Compound, Space group, System, Method, Remark, Result
tetragonal ordered Sc0.5In0.5N, #123, -, PBEsol, -, unit-cell parameter a 3.219 angstrom; c lattice constant 4.603 angstrom; density 6.540 g/cm^3; ⟨d_NN⟩ 2.276 angstrom; separation of the closest pair of atoms 2.276 angstrom
tetragonal titanium(IV) sulfide, #141, "S_i (q = 0) center, 24-atom supercell, S-rich conditions", rSCAN, doubtful: it includes the strain energy of another functional's geometry, formation energy 1.88 eV
rutile-type chromium dioxide (001), -, slab thickness = 7.2 Å, PBEsol, -, ⟨d_NN⟩ 1.776 angstrom; slab thickness d between the centres of the outermost atoms 6.235 angstrom; separation of the closest pair of atoms 1.699 angstrom
Cd12S9Te2Se, P31m, -, PET-OMat-S (machine-learned potential), -, formation energy per atom -0.59 eV atom⁻¹
orthorhombic NbO4W, #65, -, PBE, -, unit-cell parameter a 7.041 angstrom; unit-cell parameter b 7.099 angstrom; c lattice constant 2.797 angstrom; density 8.092 g/cm^3; ⟨d_NN⟩ 2.009 angstrom; separation of the closest pair of atoms 1.970 angstrom
cubic NbRu2Ti (110), #225, slab thickness = 8.7 Å, WC, doubtful, density of states within about 0.2 eV of the Fermi energy 0.699 states/eV per atom
SnGeTeSe, P1, -, PBE, -, mean atomic volume 29.2 A^3/atom
YSeH, P-6m2, "(11-20) surface, 9.5 Å film", HSE06@PBE, -, electron affinity 2.73 eV